Calculated properties

According to r2SCANh, WSn4Ti15O40 (P1, #1) has a calculated energy gap including spin-orbit interaction of 1.06 eV and a signed distance to the hull of all other phases (positive above) of 41 meV/atom. At the r2SCAN level, the (10-11) surface plane of Bi2CuNi (P-3m1, #164) (without spin polarization) shows a surface energy σ of 0.78 J m⁻². According to r2SCAN, BaBeO2 (R-3c) has a theoretical density of 4.85 g/cc, a signed distance to the hull of all other phases (positive above) of 7 meV/atom and an atomization energy per atom of 5.77 eV/atom. At the r2SCAN+U+rVV10 level, VCuO4 (Imma, #74) shows a bulk modulus B of 106 GPa. According to r2SCAN, Ag16FeAl7B8O32 (P1) (remark: the magnetic order is undecided) has a net magnetic moment μ of 0.05 μ_B/atom. At the r2SCAN level, Zr31BiO64 (Cm, #8) shows a theoretical density of 6.17 g/cc, a signed distance to the hull of all other phases (positive above) of 33 meV/atom and an atomization energy per atom of 7.38 eV/atom. According to derived from a search for surface states (r2SCAN), WCs2NIBr4 (I4mm, #107) (remark: the crystal distorts in a learned potential) has a surface band gap as a percentage of the bulk gap at the semi-local level of 85 %. According to HSE06, RbSi3BP4 (P2_1/m, #11) has a calculated energy band gap of 2.27 eV. At the r2SCAN level, the (130) surface plane of Ti4GeN2 (Cmcm, #63) shows a surface energy σ of 1.57 J m⁻². According to r2SCAN, Ti3SbN (Pm-3m, #221) has a V/N of 14.8 Å³/atom. At the r2SCAN level, the (210) surface of Ti16Ru15Ag (Fm-3m) shows a surface energy σ of 2.84 J m⁻². According to r2SCAN, the (213) surface of Nb5Si3 (I4/mcm) has a surface energy σ of 2.37 J m⁻². At the r2SCAN+rVV10 level, ordered HgTe0.5S0.5 (I-42d, #122) shows a net magnetic moment μ of 0.00 μ_B/atom. At the r2SCAN+rVV10 level, the (001) surface plane of Ga2PtK (P2_1/c, #14) shows a surface energy σ of 0.57 J m⁻². According to r2SCAN+rVV10, gallium trichloride (GaCl3) (R-3, #148) has a theoretical density of 3.21 g/cc, a signed distance to the hull of all other phases (positive above) of -262 meV/atom and an atomization energy per atom of 3.11 eV/atom. When GaCl3 (phase not stated) is measured, the density is 2.47 g/cm³ (solid) and the cohesive energy is 2.97 eV per atom (heats of formation). At the r2SCAN level, MoNa8K7C16 (Pm, #6) shows a formation enthalpy of 0.23 eV/atom. According to G₀W₀@r2SCAN, MoTl4O5 (I-4, #82) (start: r²SCAN) has a smallest direct energy gap from single-shot GW with r²SCAN orbitals and eigenvalues of 3.62 eV and an energy of the minimum direct gap above E_g in r²SCAN-based G₀W₀ of 0.36 eV. According to r2SCAN, the (20-21) surface plane of Pt5Mg3B (P6_3/mcm, #193) has a surface energy σ of 1.13 J m⁻². At the HSE06 level, SnSbTeSeI (P321) shows a calculated E_g^dir of 0.89 eV. According to r2SCAN+rVV10, Sn2Sc7N6 (P6_3/mmc, #194) has a calculated energy band gap of 0.00 eV. According to HSE06, Ba2CuNbO6 (Fm-3m) has a calculated energy band gap of 2.01 eV. At the r2SCAN level, Si39BC39As (Cm, #8) shows a formation enthalpy of -0.25 eV/atom. At the r2SCAN+rVV10 level, a neutral missing Te atom in Bi3CaBa6KTe3 (R3, #146) (Te-rich growth conditions) shows a formation energy of 4.47 eV. According to r2SCAN, V6BiGdO18 (P1, #1) has a theoretical density of 4.05 g/cc, a signed distance to the hull of all other phases (positive above) of 52 meV/atom and an atomization energy per atom of 5.81 eV/atom. At the r2SCANh level, Y12O12C4N8TeSe (P2/m, #10) shows a net magnetic moment μ of 0.00 μ_B/atom. According to r2SCAN, beryllium phosphate (Be3(PO4)2) (R3, #146) has a theoretical density of 2.91 g/cc, a signed distance to the hull of all other phases (positive above) of 35 meV/atom and an atomization energy per atom of 5.82 eV/atom. At the r2SCAN+rVV10 level, Mo3NaSe3 (P6_3/m, #176) shows a bulk modulus B of 47 GPa. At the G0W0 with spin-orbit coupling level, NiAs-type magnesium selenide shows a calculated energy band gap of 4.00 eV. In experiments on MgSe (zinc blende, F-43m), the band gap is 4.05 eV (300 K). At the r2SCAN level, the (151) surface of ScAgAl3 (Cmmm) shows a surface energy σ of 0.93 J m⁻². At the r2SCAN level, Pt3Mo (C2/m, #12) (elements: metals) shows a formation energy of the most stable exchange antisite pair of -0.09 eV. At the r2SCAN+U level, Mo15FeMg8O32 (R-3m, #166) shows a formation enthalpy of -2.24 eV/atom. At the HSE06 level, Au3KS2 (P-3m1, #164) shows a calculated energy band gap of 2.31 eV.